Simulation summary

MACE-MPA-0 (machine-learned potential) gives neutral Hᵢ in HfZrN₂O [I4mm] (25-site supercell, all Δμ = 0 relative to the elemental phases) a defect formation energy of 0.68 eV. DFT (r2SCAN) predicts that the (010) face of PbCdSn₂Te₄ [C2/m] (6.6 Å thick) has an EA of 4.36 eV. hybrid DFT (HSE06) gives Li substituting for Si in ZrPdSi [Pnma] (1 in 8) a calculated gap between the highest occupied and lowest unoccupied levels of 0.000 eV. SCAN predicts that Re_Ir in fcc iridium (6.25% Re-doped) has an electronic density of states near the Fermi level (within about 0.4 eV) of 0.790 states/eV per atom. HSE12s+SOC gives the (100) face of Zr₂PdH₂ [I4/mmm] (6.3 Å thick) a work function φ of 3.95 eV. MS0 predicts that the (100) surface of B2NP [Pmn21] (7.2 Å film) has a valence band maximum below the vacuum level of 5.95 eV. vdW-DF-cx gives Ta₅Nb₄Pt [P4/mmm] an electronic density of states near the Fermi level (within about 0.2 eV) of 1.090 states/eV per atom. MS1 gives neutral V_Fr (6-fold site) in Fr₄IrO₄ [C2/m] (36-site supercell, all Δμ = 0 relative to the elemental phases) (remark: not the ground state; doubtful: it includes the strain energy of another functional's geometry) a defect formation energy of 1.29 eV. MACE-MPA-0 (machine-learned potential) predicts that W2Si3C5 [Imm2] has a volume of 11.6 Å³ per atom. hybrid DFT (HSE06) predicts that a (110) film of Ti4AlSb (about 10 Å thick (on the ordered crystal's own axes)) has an electronic density of states near the Fermi level (within about 0.2 eV) of 0.750 states/eV per atom. hybrid DFT (HSE06) predicts that the (001) face of α-BaCu₂S₂ (20.4 Å thick) has a calculated lowest direct bandgap of 1.776 eV. In experiments on bulk BaCu2S2 (α, Pnma), the band gap is 2.3 eV. r2SCAN0 gives ordered Mg₀.₂₅Cd₀.₂₅Zn₀.₅Se [Cm] a calculated Eg of 2.94 eV. r2SCAN+rVV10 gives K₅CoSeO₂ [P4/mmm] a calculated maximum gap around the Fermi energy of 0.914 eV and a calculated gap between the highest occupied and lowest unoccupied levels of 0.672 eV. hybrid DFT (HSE06) predicts that the (100) surface of TiMoVO6 [P42nm] (7.0 Å film) has a magnetic moment per atom of 0.26 μB per atom. mBEEF gives a (110)-oriented film of ScHf₃Pt₂ (around 8 Å in thickness, indices relative to the ordered structure's axes, outermost Sc exchanged for Y) an electronic density of states near the Fermi level (within about 0.2 eV) of 0.867 states/eV per atom. r2SCAN+SOC predicts that W_Zr in ZrPt₆Sn [P4/mmm] (1 out of 4) has an electronic density of states near the Fermi level (within about 0.4 eV) of 0.413 states/eV per atom. MGGAC gives the (001) face of AuSbS₂ [P1̄] (11.9 Å thick) an EA of 4.46 eV. BEEF-vdW gives the (001) face of scheelite-type gadolinium orthovanadate (5.6 Å thick) (remark: doubtful: it includes the strain energy of another functional's geometry) a surface formation energy of 0.62 J/m². DFT-PBEsol predicts that V₂Co₂Au [P4/mbm] has an enthalpy of formation of -0.14 eV per atom. hybrid DFT (HSE06) predicts that Ga₄N₂PSb [Amm2] has a calculated Eg of 0.00 eV. r2SCAN+D3(BJ) gives a nanosheet of AsP₃ [Pm] (1-layer) a mean nearest-neighbor separation of 2.273 Å, a vertical distance between the top and bottom atoms of 1.333 Å, a lattice parameter a of 3.343 Å and a cell parameter along the b axis of 5.784 Å. vdW-DF2 predicts that a neutral Br vacancy in a sheet of YHBrI (36-atom cell) (remark: doubtful: differences from other cells or methods may come from unequal k-meshes, smearings or other settings) has a maximum atom-resolved spin moment of 0.139 μ_B. rVV10 predicts that CePd₂Al₈ [C2/m] has an electronic density of states near the Fermi level (within about 0.4 eV) of 0.721 states/eV per atom, a spin polarization near EF of 43.21 % and a maximum atom-resolved spin moment of 0.640 μ_B. DFT-PBEsol predicts that Mg₃Rh₂NiIn₃ [P6̄2m] has a bulk elastic modulus of 99 GPa. PET-MAD-S 1.6 (machine-learned potential) predicts that AgHg₂InS₄ [I4̄2m] has a bulk elastic modulus of 54 GPa. DFT (r2SCAN) predicts that Bi_Sn in A15 niobium-three-tin (1 out of 8) has an electronic density of states near the Fermi level (within about 0.4 eV) of 1.065 states/eV per atom. DFT (r2SCAN) gives a neutral Si vacancy (next to 2 Ge and 2 Si) in Ge2SiC [Pm] (24-atom cell, from the pure elements) a defect formation energy of 1.44 eV. PET-MAD-S 1.6 (machine-learned potential) predicts that Se_N in Hf₃AlN [Cmcm] (1 out of 6) has an energy of substitution of 3.42 eV. DFT-PBEsol predicts that Ca_Na in NaBaAgSnSe₄ [I4̄] (1 out of 4) has a calculated gap between the highest occupied and lowest unoccupied levels of 0.000 eV. hybrid DFT (HSE06) predicts that the (11-20) surface of SrAuP [P-6m2] (6.4 Å film) has a valence band maximum below the vacuum level of 3.73 eV. optB88-vdW predicts that neutral S_Se (site 1 of 5) in ordered TaMoS₁.₅Se₂.₅ [P3m1] (48-site supercell, all Δμ = 0 relative to the elemental phases) (remark: doubtful: it includes the strain energy of another functional's geometry) has a defect formation energy of -0.70 eV. DFT (LDA) predicts that the (101̄0) face of Y₃PtZn₃Si₂ [P6̄2m] (11.7 Å thick) has a work function φ of 3.26 eV.